DFT results

Ru(0001), with a quarter layer of O in hcp hollows (2×2), surface Ru atom (bonded to O and 9 Ru, and to Cl of the adsorbate; 1.1 Å below the adsorbate-free surface's top heavy atom; one of 2 alike) beside intact adsorbed ZrCl4, coverage 0.99 per nm²
functional: RPBE ΔSCF on r2SCAN+rVV10 geometries
remark: its lab check passed, but had no case like this
BE(Ru 3d5/2) relative to the Fermi edge with single-line experimental calibration: 280.06 eV
XPS chemical shift of Ru 3d5/2 from the substrate component: 0.06 eV

β-MgAgSb [#129], r2SCAN structure
functional: LAK + Boltzmann transport with a constant mean free path
remark: the same calculation in r2SCAN missed its lab check
low-field ordinary Hall constant at 295 K for a field applied along the a direction (positive if hole-like): 9.69 ×10⁻¹⁰ m³/C
low-field ordinary R_H (295 K, H ∥ c): 4.88 ×10⁻¹⁰ m³/C
ordinary ⟨R_H⟩ (295 K, B → 0, orientation average): 8.09 ×10⁻¹⁰ m³/C

Mo(PF3)6(g) + 3 O2(g) → Mo(s) + 6 POF3(g)
functional: rev-vdW-DF2
remark: this method missed its lab check, putting depositions too far uphill
ΔE_elec of reaction: -13.56 eV
Gibbs free energy change at 200 °C for gaseous reactants and products each at 1 bar: -14.87 eV
Gibbs free energy change at 300 °C for gaseous reactants and products each at 1 bar: -15.13 eV
Gibbs free energy change at 400 °C for gaseous reactants and products each at 1 bar: -15.38 eV

rock-salt HgTe, r2SCAN structure
functional: PBEsol + Boltzmann transport with a constant relaxation time
remark: the same calculation in r2SCAN missed its lab check on Hall coefficients for a constant mean free path; without dispersion, so weakly bound layers or chains may lie too far apart; the lattice has imaginary phonons at 295 K in one or more functionals; the mean Hall coefficient's sign depends on the scattering that is assumed
low-field Hall coefficient R_0 at T = 295 K: -1.75 ×10⁻¹⁰ m³/C

amorphous In-Ga-Zn oxide (In:Ga:Zn = 2:1:1), In atom (neighbours O at 2.05, 2.08, 2.16, 2.22 and 2.25 Å; nearest metal Zn at 3.02 Å; 2.57 Å from the defect) at interstitial H (charge +1; as a hydroxyl; nearest metals In at 2.6 Å, Ga at 2.6 Å, In at 2.6 Å, Ga at 2.6 Å and In at 2.9 Å)
functional: LAK on r2SCAN geometries
remark: such values missed their lab check, which had only other elements; a learned potential made the glass; includes a lasting rearrangement of the glass; the sign means little, as η is near 1
¹¹⁵In quadrupolar coupling constant C_Q: -312 MHz
EFG asymmetry parameter η: 0.96

zinc-blende-type Ga0.75Sc0.25N alloyed with Lu at a cation fraction of 16.7%, stress-free, one quasi-random Ga28Sc12Lu8N48 cell
functional: r2SCAN+rVV10
average QTAIM atomic charge of Ga: 1.61 e
average QTAIM atomic charge of Sc: 1.87 e
average QTAIM atomic charge of Lu: 1.91 e
average QTAIM atomic charge of N: -1.72 e

2×1-reconstructed Si(001), otherwise Cl-terminated, reaction C2H2(g) → C2H2* (addition to dangling bonds; one C atom bonds to each site) at the two atoms of one dimer (bare Ge and bare Ge), 2.36 nm² cell
functional: RPBE//r2SCAN+rVV10
remark: r2SCAN+rVV10 missed its lab check on barriers
E_a (relative to the adsorbed state): 0.15 eV
E_TS − E(separated reactants): 0.06 eV
reverse reaction barrier: 1.52 eV

perovskite SrTiO3 with 1 Sr substituting for Ti and 1 O vacancy per 8 formula units, lowest arrangement found, stress-free, space group P1, pseudocubic axes a ≤ b ≤ c
functional: DFT (LDA)
remark: not checked against measurements
a: 3.863 Å
b: 3.913 Å
unit cell parameter c: 3.933 Å
V_f.u.: 59.46 Å³
average M–X–M angle between connected octahedra: 163.0 °
largest cell-angle deviation Δθ_max from 90°: 0.4 °

reaction Ti(Cp)* + H* → Ti* + CpH* on Si-terminated TiSi(210) (axes b < c < a)
functional: harmonic transition-state theory on RPBE//rev-vdW-DF2
remark: only an estimate, as no saddle converged
lg(k_rev/s⁻¹) at 300 °C, site-normalised, unit coverages: 10.6

oxygen vacancy close to the Si(001)–SiO2 interface in structural model 2, 5.0 Å into the amorphous SiO2 from interface 1, total charge 0, reaction: Si-Si + H2O → Si-OH + H-Si
functional: HSE06 + transition-state theory with a kT/h prefactor
remark: one path at one site in one model; may include a change elsewhere in the stack; not checked against measurements
base-10 logarithm of the zero-point-corrected forward rate in s⁻¹ at 125 °C: -3.1
base-10 logarithm of the zero-point-corrected forward rate in s⁻¹ at 400 °C: 3.7
log10 of the ZPE-corrected reverse rate constant in s⁻¹ at 125 °C: -25.2
log10 of the ZPE-corrected reverse rate constant in s⁻¹ at 400 °C: -9.4

aqueous cleavage of the Si-H bond of Si(SiH3)3-H (a cluster model of silicon) by water (helped by F⁻), 3 further explicit waters, etchant at 1 mol/L, associative path
functional: ωB97M-V/C-PCM//B3LYP-D4
remark: this method missed its lab check
complexation free energy at 25 °C (reactant complex minus separated reactants): 33.9 kJ mol⁻¹
relative Gibbs free energy of TS1 (Si-O bond forming and 2 H transfers, 25 °C, separated reactants set to zero): 103.2 kJ mol⁻¹
Gibbs free energy of the intermediate (adduct) relative to the separated reactants at 25 °C: 97.6 kJ mol⁻¹
ΔG(TS2, Si–H cleavage + H transfer) vs. separated reactants at 25 °C: 126.3 kJ mol⁻¹
G(product complex) − G(separated reactants) at 25 °C: -18.6 kJ mol⁻¹

polar orthorhombic HfO2 (space group 29) with a cation-site Zr fraction of 50%, stress-free, one quasi-random Hf16Zr16O64 cell, lowest unconstrained path found for polarization reversal in 32 formula units
functional: DFT (LDA)
remark: not checked against measurements
ΔE_sw (switching barrier): 55.8 meV per formula unit

beta-Si3N4 [P63/m], Cr on Si's site
functional: r2SCAN with HSE06 band edges
remark: this method missed its lab check on levels
no-phonon line energy for hole trapping by the defect in charge state -1: 2.98 eV
d_FC (hole capture, initial charge state -1): 0.79 eV
average phonon energy ⟨ħω⟩ for hole trapping at a defect of charge -1: 101 meV
lower limit of the Huang-Rhys parameter for hole capture at q = -1: 7.8
classical activation barrier to radiationless hole capture at a centre of charge -1: 1.53 eV
luminescence band width at room temperature for capture of a hole by the defect with charge -1: 0.68 eV

elementary step CH3CH2CH2CH2* + * → CH3CH2CH2CH* + H* on C54-TiSi2(111) with Si termination
functional: rev-vdW-DF2
remark: this method missed its lab check
energy barrier for the surface reaction from the adsorbed initial state: 0.89 eV

CaF2(111), ligand transfer F* + BCl3 → Cl* + BFCl2, which hands Cl to a top Ca atom (originally bonded to 7 F), 1.52 nm² cell
functional: r2SCAN+rVV10
remark: the saddle may be that of another motion
ΔE_ZPE for the barrier measured from the adsorbed state: 0.00 eV
difference in zero-point vibrational energy between the transition state and the separated reactants: 0.04 eV

*CH2CH(O)CHC → *CHCH(O)CHC + *H over Ir(111)
functional: harmonic transition-state theory on optB88-vdW//rev-vdW-DF2
remark: the same calculation in rev-vdW-DF2 missed its lab check on barriers
log10 of the forward rate constant in s⁻¹ at 200 °C: 5.2
log10 of the forward rate constant in s⁻¹ at 300 °C: 6.6
log10 of the forward rate constant in s⁻¹ at 400 °C: 7.6
lg(k_rev/s⁻¹) at 300 °C, site-normalised, unit coverages: 9.3

otherwise H-passivated Ge(110) surface, reaction SiH2Cl2(g) → SiHCl2* + H* (dissociative adsorption) at two bonded surface atoms (bare Ge and bare Ge), 1.36 nm² cell
functional: transition-state theory on RPBE//r2SCAN+rVV10
remark: r2SCAN+rVV10 missed its lab check on barriers
log₁₀ of the rate of crossing the barrier from the gas, per free site, in s⁻¹, at p = 1 Torr and T = 300 °C: -9.1
log₁₀ of the rate of crossing the barrier from the gas, per free site, in s⁻¹, at p = 1 Torr and T = 400 °C: -7.6
log₁₀ of the rate of crossing the barrier from the gas, per free site, in s⁻¹, at p = 1 Torr and T = 500 °C: -6.4

an extra N atom in amorphous Ru50Ta50, in one cell, at the highest saddle of the easiest endless path, with nearby atoms Ta 1.97, Ta 2.00, Ta 2.04, Ru 2.19 Å away, without zero-point energy
functional: PBEsol on rescaled r2SCAN geometries
remark: not checked against measurements; for H in metallic glasses such barriers are mostly above the measured ones; a learned potential made the glass
activation energy for permeation per atom relative to N2 gas: -0.43 eV
E_a for diffusion: 1.64 eV

cleavage of the Si–Br bond in Si(SiH3)3–Br (a cluster model of halogen-etched silicon) by HF in aqueous solution, no further explicit waters, etchant at 1 mol/L, direct path with no adduct
functional: LC-ωPBE-D3(BJ)/SMD//B3LYP-D4
remark: this method missed its lab check; the change with temperature is unreliable
decadic logarithm of the Eyring–Polanyi rate per bond in s⁻¹ at 80 °C with etchant at 1 mol dm⁻³: -12.4

reaction 9/4 MoSi2(s) + Mo(PF3)6(g) → 11/4 MoP2(s) + 1/2 MoP(s) + 9/2 SiF4(g)
functional: rev-vdW-DF2
remark: this method missed its lab check, putting depositions too far uphill
ΔE_elec of reaction: -14.17 eV
Gibbs free energy change at 200 °C for gaseous reactants and products each at 1 bar: -16.63 eV
Gibbs free energy change at 300 °C for gaseous reactants and products each at 1 bar: -17.09 eV
Gibbs free energy change at 400 °C for gaseous reactants and products each at 1 bar: -17.55 eV

a single Mo adatom on one layer of pseudomorphic Ir on Rh(111)
functional: transition-state theory on RPBE with PBEsol's prefactor
remark: not checked against measurements; the added element's arrangement is assumed
hopping rate per path in the easiest direction at 25 °C: 6200 s⁻¹
hopping rate per path in the easiest direction at 100 °C: 360000 s⁻¹
hopping rate per path in the easiest direction at 250 °C: 3.7e+07 s⁻¹
hopping rate per path in the easiest direction at 400 °C: 4.8e+08 s⁻¹

hydroxyl-covered (0001) face of alpha-Al2O3 with 15.3 bridged OH groups/nm², band of the Al-O stretch of OH bonded to two Al (mixed with the motion of the slab's own bonds; 3 modes per cell) at the reacting site after the step O-H* + HfI4 → O-HfI3* + HI, 1.4 nm² cell
functional: r2SCAN+rVV10
remark: the product may have lower forms
average length of the stretching bonds: 1.806 Å
longitudinal interatomic force constant (Cartesian IFC) of the bond: 11.6 eV/Å²

*CH3C(N)(O)N → *CH3C(N)N + *O over Cu(111)
functional: rev-vdW-DF2
remark: not checked against measurements
ΔE_r (each adsorbed species calculated separately): -1.20 eV

amorphous In-Ga-Zn oxide (In:Ga:Zn = 1:2:1), In atom (neighbours O at 2.05, 2.09, 2.17, 2.17 and 2.28 Å; nearest metal In at 2.92 Å; 2.22 Å from the defect) at an O vacancy (charge +1; the missing O was bonded to 3 In; nearest metals In at 2.0 Å, In at 2.2 Å, In at 2.8 Å, Ga at 3.3 Å and Ga at 3.9 Å)
functional: DFT-r2SCAN
remark: not checked against measurements; a learned potential made the glass; this method's Ga and In couplings were 30 to 70% too small in two measured radicals; the isotropic part lacks core polarization; this form is never the stable one in HSE06
Fermi contact term for ¹¹⁵In: 1029 MHz
smallest-magnitude eigenvalue of the In-115 hyperfine matrix: 979 MHz
middle eigenvalue of the In-115 hyperfine matrix (ordered by magnitude): 982 MHz
principal value of A(¹¹⁵In) with the largest magnitude: 1127 MHz

cubic RuAl [#221], free-standing 0.75 nm thick (100) film, 5 atomic layers, both faces Al-terminated, 300 K, current along [011]
functional: RPBE on rescaled r2SCAN geometries
remark: not checked against measurements
ballistic electrical conductance per unit transverse length: 4.51 G₀/nm
ballistic Landauer conductance per cross-sectional area G/A: 0.463 ×10¹⁵ S/m²
ballistic conductance per unit area normalised by its bulk value: 0.349
relative conductivity σ/σ_bulk (constant-τ approximation, same τ for both): 0.451

cluster of 6 Pd atoms on Si(111) with each top Si atom bonded to one CH3, lowest form found, unreacted with the surface
functional: HSE06+D3(BJ)//r2SCAN+rVV10
remark: the same calculation in r2SCAN+rVV10 missed its lab check; may include a change of the surface itself; an atom lies within the surface; a much lower form may have been missed; rests on an intact structure that is metastable against reacting with the surface
energy required to break up into separate 4- and 2-atom clusters on the surface: 2.13 eV

gas-phase ion-pair dissociation e⁻ + SiF2I → SiFI⁺ + F⁻ + e⁻
functional: ωB97M-V//ωB97X-D3(BJ)
remark: not checked against measurements
thermodynamic threshold energy at 0 K: 10.65 eV

hydroxyl-terminated monoclinic HfO2(001) with 7.6 bridging OH/nm², loaded with 5.7 HCl/nm², removal of one surface atom as H2O(g), 1.05 nm² cell
functional: HSE06//r2SCAN+rVV10
remark: not checked against measurements; a rebuilt layer, which a real surface needn't reach; an upper bound
E_removal (easiest site found, any ligands from the surface): 0.89 eV

Na + Ar system (two neutral atoms in free space), lowest electronic state found, spin-unrestricted
functional: scalar-relativistic r2SCAN
2M_S at R = 1.8 Å: 1
2M_S at R = 2 Å: 1
2M_S at R = 2.2 Å: 1
2M_S at R = 2.4 Å: 1
2M_S at R = 2.6 Å: 1
2M_S at R = 2.8 Å: 1

interstitial O2 molecule in InGaZnO4 (amorphous, low density, 5.53 g/cm³)
functional: HISS
remark: a learned potential made the glass; not checked against measurements, and a related check on crystals missed
standard deviation over sites beside voids of the effective correlation energy U: 0.53 eV

(Ca, Hf)-codoped w-GaN with Ca on 8.33% and Hf on 8.33% of cation sites, (0001) film at +2% biaxial strain, one quasi-random Ga40Ca4Hf4N48 cell
functional: DFT-PBEsol
remark: not checked against measurements
v_L along c at constant D: 6.65 km/s

intermediate in the aqueous oxidation of the Si-Si bond of SiH2(SiH3)-SiH3 (a cluster model of silicon) by HO2⁻, 3 further explicit waters, etchant at 1 mol/L, multistep oxidation; at this point: with the bond whole
functional: B3LYP-D4/C-PCM
Si–Si distance to the leaving group: 2.366 Å